Calculations on one triplet O2 molecule in amorphous La2Si2O7 (at one cell's bottleneck, in a ring of 2 La, 2 Si and 4 O atoms, centred 2 Å from the nearest atom of the undisturbed glass, closest contact O to O 2.37 Å) with transition-state theory on r2SCAN+rVV10 (remark: not checked against measurements; a learned potential made the glass; bonds of the glass change; the search can miss sites where the gas takes an electron or reacts; a lower path may be missing; uncertain by an order of magnitude or more; a real film may be far more permeable) yield a log10 P at 25 °C for that cell (dilute-gas permeability P in mol/(m·s·Pa)) of -46.5, a log10 P at 200 °C for that cell (dilute-gas permeability P in mol/(m·s·Pa)) of -35.2, a log10 P at 400 °C for that cell (dilute-gas permeability P in mol/(m·s·Pa)) of -29.4 and a log10 P at 900 °C for that cell (dilute-gas permeability P in mol/(m·s·Pa)) of -23.4.
Calculations on one H2 molecule in amorphous GeSe2 with transition-state theory on PBE0-D3(BJ) on r2SCAN+rVV10 geometries (remark: not checked against measurements; a learned potential made the glass; uncertain by an order of magnitude or more; a real film may be far more permeable) yield a lg P at 25 °C (permeability P in mol/(m·s·Pa), dilute permeant, median over 5 cells) of -17.5, a lg P at 200 °C (permeability P in mol/(m·s·Pa), dilute permeant, median over 5 cells) of -15.6 and a lg P at 400 °C (permeability P in mol/(m·s·Pa), dilute permeant, median over 5 cells) of -14.5.
Calculations on one triplet O2 molecule in amorphous SiOₓ with x = 1.75 (modelled as Si40O70) with transition-state theory on rev-vdW-DF2 on r2SCAN+rVV10 geometries (remark: not checked against measurements; the glass is a bond-switching model; the search can miss sites where the gas takes an electron or reacts; may hold only below about 10^5 Pa; uncertain by an order of magnitude or more; a real film may be far more permeable) yield a lg P at 25 °C (permeability P in mol/(m·s·Pa), dilute permeant, median over 5 cells) of -30.1.
Calculations on one He atom in a-GeO2 with transition-state theory on r2SCAN+rVV10 (remark: not checked against measurements; a learned potential made the glass; uncertain by an order of magnitude or more; a real film may be far more permeable) yield a lg P at 25 °C (permeability P in mol/(m·s·Pa), dilute permeant, median over 5 cells) of -16.3, a lg P at 200 °C (permeability P in mol/(m·s·Pa), dilute permeant, median over 5 cells) of -15.1 and a lg P at 400 °C (permeability P in mol/(m·s·Pa), dilute permeant, median over 5 cells) of -14.4.